DFT (r2SCAN) gives a cadmium dopant on a scandium site (Cd(Sc)) (15-fold site) in hexagonal Sc₅Si₃ (space group P6₃/mcm) (on 1 of 20 sublattice sites) a substitutional energy of 1.56 eV. DFT (PBEsol) gives Br substituting for I (site 1 of 2) in Y7RuI12 (space group R-3) (1 in 24) (remark: doubtful: two programs disagree under PBEsol) a net μ_spin per cell of 1.587 μ_B. DFT (r2SCAN) predicts that Mn substituting for Ge (site 1 of 2) in GeS2 (space group Fdd2) (1 in 12) has a substitutional energy of 0.25 eV. DFT (r2SCAN) gives neutral lanthanum on the gallium site (La(Ga)) (site 2 of 3) in tetragonal La₂Ir₃AgGa₄ (space group P-4m2) (30-atom host supercell, chemical potentials taken from the elemental phases) an energy of formation of 0.73 eV. DFT (PBEsol) gives rhombohedral ordered LaTe₀.₇₅S₀.₂₅(11-20) (space group R-3m) (4.4 Å thick film) (remark: doubtful) a DOS within ~0.2 eV of EF of 1.073 states/eV per atom. PBEsol+D3(BJ) gives a neutral cadmium vacancy defect (Vac(Cd)) (site 1 of 3) in rhombohedral CdSe (space group R3m) (42-atom host supercell, Cd-rich regime) (remark: doubtful: it includes the strain energy of another functional's geometry) an energy of formation of 3.60 eV. DFT (r2SCAN) gives a neutral iridium vacancy defect (Vac(Ir)) in tetragonal Ir₄Ni₅ (space group I4/mmm) (27-atom simulation cell) a DOS within ~0.4 eV of EF of 1.435 states/eV per atom. hybrid DFT (HSE06) predicts that orthorhombic Au₈AgIn₂(001) (space group Immm) (11.8 Å thick film) has a DOS within ~0.2 eV of EF of 0.275 states/eV per atom. TM gives neutral thorium on the iron site (Th(Fe)) in filled skutterudite ThFe₄P₁₂ (34-atom host supercell, chemical potentials taken from the elemental phases) (remark: doubtful: it includes the strain energy of another functional's geometry) an energy of formation of 6.52 eV. optB86b-vdW gives monoclinic AcHO₂(100) (space group P2₁) (8.5 Å thick film) an IP of 4.62 eV. DFT (r2SCAN) gives orthorhombic V₂TiO₅ (space group Cmcm) a formation energy per atom of -2.89 eV atom⁻¹. r2SCAN+D3(BJ) gives a lithium dopant on a tin site (Li(Sn)) in cubic Ti₃Sn (space group Pm-3m) (on 1 of 8 sublattice sites) a DOS within ~0.4 eV of EF of 1.307 states/eV per atom. DFT (r2SCAN) gives neutral barium on the lithium site (Ba(Li)) in tetragonal ordered Na₀.₅Li₀.₅BaH₃ (space group P4/mmm) (40-atom host supercell, chemical potentials taken from the elemental phases) (remark: doubtful) an energy of formation of 3.35 eV. hybrid DFT (HSE06) gives hexagonal Sc₃Ru₃Ge₂Si(10-10) (space group P-62m) (17.9 Å thick film) a DOS within ~0.2 eV of EF of 0.207 states/eV per atom. hybrid DFT (HSE06) gives a neutral oxygen vacancy defect (Vac(O)) in cubic SrCu₇O₁₂ (space group Im-3) (40-atom simulation cell) a DOS within ~0.4 eV of EF of 0.247 states/eV per atom. DFT (r2SCAN) predicts that the (110) surface of LaZnSi (space group I41md) (6.0 Å film) has a mean nearest-neighbour distance of 2.597 angstrom, a slab thickness d between the centres of the outermost atoms of 4.406 angstrom and a shortest interatomic contact of 2.324 angstrom. v2-sregTM predicts that N substituting for O (4-fold site) in La2Nb2O5S2 (space group I4/mmm) (20% N) has a DOS within ~0.4 eV of EF of 0.256 states/eV per atom. rVV10 predicts that a sheet of monoclinic HfSbTe₄ (space group C2/m) (2-layer) has a vacuum work function of 5.36 eV. DFT (PBEsol) predicts that orthorhombic La₅AuSn₂(010) (space group Pbam) (12.8 Å thick film) has a theoretical Eg of 0.00 eV. DFT (r2SCAN) gives a strontium dopant on a gadolinium site (Sr(Gd)) (site 1 of 2) in bixbyite Gd₂O₃ (on 1 of 16 sublattice sites) a net μ_spin per cell of 104 μ_B and a maximum site-projected spin moment of 6.902 μ_B. hybrid DFT (HSE06) predicts that hexagonal BaFe₂H₆(10-11) (space group P6/mmm) (6.2 Å thick film) has a net magnetization of 0.60 μB/atom. r2SCAN+D3(BJ) predicts that a sheet of monoclinic ordered GaTe₀.₂₅Se₀.₂₅S₀.₅ (space group Pm) (1L) has a cleavage energy of 0.24 J m⁻². DFT (r2SCAN) gives the (010) surface of TiTa2Mo (space group Immm) (6.9 Å film) a vacuum work function of 4.76 eV. DFT (r2SCAN) gives Sn substituting for Al (next to 8 Al and 4 Ti) in TiTaAl4 (space group I-4m2) (1 in 16) a DOS within ~0.4 eV of EF of 0.475 states/eV per atom.